When the (101̄0) facet of Cu₅In in #189 (11.9 Å slab) is calculated with HISS (remark: doubtful), the E_vac − EF is 4.34 eV.